[DD-PBE0 on HSE06 geometries] wurtzite AlN (P63mc), Sc on Al's site next to Zr on Al's site, charge 0, spin 1/2, about C1 symmetry, nucleus: N with 2 Al at 1.83 to 1.84 Å, 1 Zr at 2.04 Å and 1 Sc at 2.06 Å, 2.04 Å from the atom with the most spin: ¹⁴N isotropic hyperfine coupling constant = -1.10 MHz, nitrogen-14 anisotropic hyperfine parameter (A∥ − a)/2 = 1.96 MHz, e²Qq/h (¹⁴N) = 0.91 MHz, atomic spin population (Voronoi partitioning) = 0.051 electrons
[HSE06] wurtzite GaN (P6_3mc, #186), Ca–Sc defect pair (Ca_Ga–Sc_Ga), charge +1, spin 1, about Cs symmetry, nucleus: N with 3 Ga at 1.96 to 1.99 Å and 1 Ca at 2.25 Å, with the most spin, mean of 2 alike: ¹⁴N isotropic hyperfine coupling constant = 13.8 MHz, nitrogen-14 anisotropic hyperfine parameter (A∥ − a)/2 = 17.7 MHz, e²Qq/h (¹⁴N) = 3.96 MHz, quadrupolar asymmetry parameter η_Q = 0.02, atomic spin population (Voronoi partitioning) = 0.752 electrons, s-orbital spin population in the atom's PAW sphere = 0.019 electrons
[DD-PBE0 on HSE06 geometries] BN (F-43m, #216), Ni substitutional on B, charge +1, spin 1, about Cs symmetry, nucleus: N with 3 B at 1.53 to 1.57 Å and 1 Ni at 1.77 Å, 1.77 Å from the atom with the most spin, mean of 2 alike: ¹⁴N isotropic hyperfine coupling constant = 7.73 MHz, nitrogen-14 anisotropic hyperfine parameter (A∥ − a)/2 = 5.98 MHz, e²Qq/h (¹⁴N) = 0.87 MHz, atomic spin population (Voronoi partitioning) = 0.206 electrons